{"formula": "monoclinic MoO₅S", "sg": "P2₁/m", "xc": "r²SCAN+U", "bulk modulus B [GPa]": 67}
{"formula": "tetragonal Bi₄BaRb₂CsO₁₂", "sg": "P4/mmm", "xc": "r²SCAN+rVV10", "bulk modulus B [GPa]": 119}
{"formula": "triclinic LiNa₂K₃P₁₈", "sg": "P1", "xc": "r2SCAN meta-GGA", "bulk modulus B [GPa]": 16}
{"formula": "monoclinic Nb₃Al₅Ga₆MgO₂₄", "sg": "Cm", "xc": "r2SCAN meta-GGA", "bulk modulus B [GPa]": 167}
{"formula": "Na2Pb3Cl8", "sg": "C2/m", "xc": "r²SCAN+rVV10", "bulk modulus B [GPa]": 20}
{"formula": "orthorhombic Ag₅NaSi₃O₉", "sg": "P2₁2₁2₁", "xc": "r2SCAN meta-GGA", "bulk modulus B [GPa]": 50}
{"formula": "BeCd2ZnAs8", "sg": "P1", "xc": "r²SCAN+rVV10", "bulk modulus B [GPa]": 59}
{"formula": "orthorhombic Dy₂SrO₄", "sg": "Pnma", "xc": "r2SCAN meta-GGA", "bulk modulus B [GPa]": 123}
{"formula": "tetragonal Cd₂MgAs₂", "sg": "I4₁/acd", "xc": "r2SCAN meta-GGA", "bulk modulus B [GPa]": 54}
{"formula": "hexagonal Al₄GeC₄", "sg": "P6₃mc", "xc": "r2SCAN meta-GGA", "bulk modulus B [GPa]": 157}
{"formula": "monoclinic AuPO₄", "sg": "C2/c", "xc": "r2SCAN meta-GGA", "bulk modulus B [GPa]": 33}
{"formula": "NaGaSi3As2", "sg": "R3m", "xc": "r2SCAN meta-GGA", "bulk modulus B [GPa]": 51}
{"formula": "YPt2CdBi2", "sg": "I-42d", "xc": "r²SCAN+rVV10", "bulk modulus B [GPa]": 99}
{"formula": "Ti2TcRu", "sg": "Fm-3m", "xc": "r2SCAN meta-GGA", "bulk modulus B [GPa]": 222}
{"formula": "Li3Mn4As4", "sg": "P-42m", "xc": "r2SCAN meta-GGA", "bulk modulus B [GPa]": 40}
{"formula": "tetragonal Pb₂InNa", "sg": "P4/mmm", "xc": "r2SCAN meta-GGA", "bulk modulus B [GPa]": 36}
{"formula": "hexagonal MnK₂F₆", "sg": "P6₃mc", "xc": "r²SCAN+U", "bulk modulus B [GPa]": 29}
{"formula": "orthorhombic RhCrSrO₄", "sg": "Pnma", "xc": "r2SCAN meta-GGA", "bulk modulus B [GPa]": 187}
{"formula": "FeB2", "sg": "Pmmn", "xc": "DFT (PBEsol)", "bulk modulus B [GPa]": 295}
{"formula": "VO2F", "sg": "Cmm2", "xc": "r²SCAN+U", "bulk modulus B [GPa]": 28}
{"formula": "trigonal Be₄CuO₄F", "sg": "P3m1", "xc": "r²SCAN+U", "bulk modulus B [GPa]": 188}
{"formula": "trigonal Sr₂Na₂N", "sg": "P3̄m1", "xc": "r2SCAN meta-GGA", "bulk modulus B [GPa]": 16}
{"formula": "tetragonal Ga₂CdGeAs₄", "sg": "I4̄2m", "xc": "r2SCAN meta-GGA", "bulk modulus B [GPa]": 66}
{"formula": "trigonal HfHg₃Te₂Br₆", "sg": "P3̄m1", "xc": "r²SCAN+rVV10", "bulk modulus B [GPa]": 23}